DFT results

[HSE06] Cs3RbOI2 in Immm: calculated band gap Eg = 1.98 eV
[WC] VRuFePt in Pmmm (remark: doubtful): electronic density of states near the Fermi level (within about 0.2 eV) = 0.877 states/eV per atom, mean magnitude of the group velocity on the Fermi surface = 3.388 10⁵ m/s, spin polarization near EF = -9.94 %, maximum site-projected spin moment = 2.306 Bohr magnetons
[TPSS] RbCaH3 in Pm-3m, +2.4% biaxial strain in the (001) plane: calculated lowest direct bandgap = 3.667 eV
[WC] Zn2SiSe4 in Fd-3m: heat of formation = -0.34 eV/atom
[HISS] Pb3ZrTiRuO9 in Amm2: maximum site-projected spin moment = 1.356 Bohr magnetons
[r2SCAN-L] NbS2 in P63/mmc, on the lattice of NbSe2: calculated band gap Eg = 0.00 eV; vs expt.: unstrained NbS2 (2H, P63/mmc): band gap = 0 eV (a metal, no gap)
[r2SCAN] LiCaBN2 in I-4m2: Voigt–Reuss–Hill shear modulus = 11.76 GPa, VRH-averaged elastic modulus E = 33.27 GPa, elastic constant C11 = 76.62 GPa, elastic constant C12 = 65.51 GPa, elastic constant C13 = 50.87 GPa
[PBEsol] Fe3Sn4 in C2/m, at 1.5 GPa: cell volume per atom = 17.6 Å^3/atom
[r2SCAN] Ba5YC6 in C2/m, -1.5% axial strain in the [010] direction: electronic density of states near the Fermi level (within about 0.4 eV) = 1.086 states/eV per atom
[r2SCAN] ZrTaV4 in Cm: cell volume per atom = 15.7 Å^3/atom
[WC] MnIr3 in I4/mmm, ↑↑↓: total magnetic moment per atom = 0.15 μB/atom
[PET-OMat-S (machine-learned potential)] YCu3Al2 in Cmmm (remark: without LO-TO splitting): top zone-centre optical mode = 409 cm-1